Calculated properties

According to PBEsol, AlGaPt$_{2}$Zr$_{2}$ (P-6m2, #187) has an E$_{form}$ of -1.0 eV/atom.
According to HSE06+D3(BJ), TiZrSe$_{5}$S (Pm, #6) has a V/N of 21 A^3/atom.
At the PET-OMAD-S (machine-learned potential) level, BaCaMg4Sb2Bi2 (Cm) shows a polycrystalline shear modulus in the Voigt-Reuss-Hill approximation of 22.41 GPa, a Hill-averaged Young's modulus of 55.76 GPa, a largest normal-mode wavenumber at the simulation cell's Brillouin-zone center of 256.5 cm^-1, a Hill-averaged Poisson ratio of 0.244, an isotropic aggregate V$_{P}$ of 3.613 km s⁻¹ and a speed of sound (shear waves, polycrystal) of 2.102 km s⁻¹.
According to r²SCAN, AlIn$_{4}$Sb$_{5}$ (Imm2, #44) has a V/N of 34 A^3/atom.
According to BEEF-vdW, VWGe4 (C2/m) has an average DOS within approximately ±0.2 eV of the Fermi level of 0.401 states/eV per atom.
According to PET-OMAD-S+D3(BJ) (machine-learned potential), LiICl$_{2}$ (P6$_{3}$/mmc, #194) has a V/N of 24 A^3/atom.
According to PBEsol, Pb$_{2}$CdMgAs$_{4}$ (I-4, #82) (in the unit cell of MgCdPb$_{2}$P$_{4}$) (remark: without LO-TO splitting) has a highest-frequency Γ mode without LO–TO splitting of 338 cm^-1.
At the PBEsol level, Y3CuZn2Al3 (P-62m) shows an E$_{form}$ of -0.5 eV/atom.
According to HSE06, Al$_{3}$GaIn$_{2}$As$_{4}$Sb$_{2}$ (Cm, #8) has a computed bandgap energy of 0.4 eV.
At the r²SCAN level, YLaMg (I4mm, #107) (remark: without LO-TO splitting) shows a highest-frequency Γ mode without LO–TO splitting of 220 cm^-1.
According to r2SCAN+D3(BJ)-ATM, InSr$_{2}$NaBr$_{6}$ (R3, #146) has a V/N of 36 A^3/atom.
According to rVV10, HfS$_{3}$ (P2$_{1}$/m, #11) (uniaxially strained by +4.5% along [010]) has an E$_{strain}$ of 17.06 meV/atom and a uniaxial stress (tension positive) of 5.650 GPa.
According to r²SCAN, Al$_{6}$IrLa (P4/mmm, #123) has an average DOS within approximately ±0.2 eV of the Fermi level of 0.336 states/eV per atom.
According to vdW-DF3-opt1, La$_{3}$N$_{2}$ (R-3m, #166) has an average DOS within approximately ±0.2 eV of the Fermi level of 0.656 states/eV per atom.
According to HISS+SOC, AlGaBeTe$_{4}$ (I-4, #82) (biaxially strained by -0.8% in the (001) plane) has a V/N of 28 A^3/atom.
According to TM, Sc$_{2}$Ba$_{2}$O$_{5}$ (P4/mmm, #123) has a V/N of 16 A^3/atom.